unsupported (010) nanosheet comprising 8 cationic layers of orthorhombic Pca21-Hf0.5Zr0.5O2, polar axis along c, alternating Hf and Zr planes, clean surfaces by one-shot HSE06 on r²SCAN+rVV10 orbitals and geometries (remark: not checked against measurements) -> surface energy (mean of both faces) 1.83 J/m², energy relative to the bulk monoclinic (P21/c) phase 446.0 meV per cation, energy of the crystal that it was cut from relative to the bulk monoclinic (P21/c) phase 66.1 meV per cation